DFT results

Ca2CdSeO6 in R-3, No. 148 / r2SCAN+D3(BJ)-ATM / low-frequency dielectric constant 17
ordered In0.5AlGa0.5O3 in Cm, No. 8 / DFT (PBEsol) / low-frequency dielectric constant 11
cubic BN / DFT (PBEsol) / low-frequency dielectric constant 7 [measured: static permittivity = 7.1 (cubic, 300 K, IR reflectivity)]
K2SeO3 in P-3m1, No. 164 / r2SCAN+D3(BJ) / low-frequency dielectric constant 9
Li2O in Fm-3m, +1.6% biaxial strain in the (110) plane / AM05 / low-frequency dielectric constant 8 [measured: unstrained Li2O (Fm-3m): static permittivity = 6 (at 7-15 GHz, before irradiation, microwave cavity perturbation)]
ordered Ba2PCl0.5Br0.5 in P2/m, No. 10 / r2SCAN+D3(BJ)-ATM / low-frequency dielectric constant 14
CsLuO2 in P63/mmc, No. 194 / r2SCAN meta-GGA / low-frequency dielectric constant 17
ordered BeMgSe0.5Te1.5 in R3m, No. 160 / DFT (PBEsol) / low-frequency dielectric constant 9
CaAg2Te2 in P-3m1, No. 164 / DFT (PBEsol) (remark: doubtful) / low-frequency dielectric constant 15
RbK2TlBr4 in P2/m, No. 10, +2.4% isotropic strain within the (001) plane / r2SCAN meta-GGA / low-frequency dielectric constant 8
KNaZn3O4 in Cm / r2SCAN meta-GGA / low-frequency dielectric constant 10
CaPdBi2O6 in R3, No. 146 / r2SCAN meta-GGA / low-frequency dielectric constant 41